First-principles data

* Fe4GeSi3 (R3), under biaxial strain of -2% in the (0001) plane: PBEsol lattice constant a 6.173 Å, lattice constant c 7.886 Å, density 7.279 g/cm³, mean distance to the nearest neighbour 2.271 Å, shortest distance from Fe to its first shell of neighbours 2.256 Å, longest distance from Fe to its first shell of neighbours 2.783 Å
* InGa3Al2P6 (R3), uniaxial ε_[1-100] = +1%, ε_⊥ = 0: PBEsol mean distance to the nearest neighbour 2.378 Å, shortest distance from Ga to its first shell of neighbours 2.369 Å, longest distance from Ga to its first shell of neighbours 2.402 Å
* SbAsN2, sheet, +1.5% biaxial strain in its plane: HSE06@PBE ionization energy 5.43 eV
* RbCoNiF6 (Imma): PBE+U volume 15.2 Å³ per atom